Computed values

monoclinic HfO2 (space group P21/c), Ba on Hf's site next to a vacancy of O, charge -3, spin 1/2, on the O site with 3 Hf at a mean 2.08 Å, about C1 symmetry, nucleus: Hf with 6 O at 2.15 to 2.41 Å, with the most spin by r2SCAN on HSE06 geometries -> net unpaired spin inside the atomic Voronoi polyhedron 0.388 electrons